Simulation summary

| Compound | Space group | System | Method | Result |
|---|---|---|---|---|
| Ca2SnO4 | Pbam, No. 55 | As_O center (4-fold site), 1/16 substitution | DFT-PBEsol | net spin magnetisation per cell 1 μB; largest local magnetic moment (spin contribution) 0.443 μB |
| LaCuIn(10-10) surface | P-62m, No. 189 | thickness t = 6.4 Å | DFT (r2SCAN) | electronic DOS in a window of about ±0.2 eV centered on the Fermi energy 0.932 states/eV per atom |